Computed values

- (0001) face of bare cobalt, ordered monolayer of the phosphonic acid C4H11O3P (R-PO(OH)2 → RPO3H* + ½ H2, R = butyl), surface density 3.81 molecules per nm², 1 in each cell: BEEF-vdW on rev-vdW-DF2 geometries (remark: this kind of calculation missed its lab check; such changes were mostly too negative) work function shift ΔΦ on coating -1.35 eV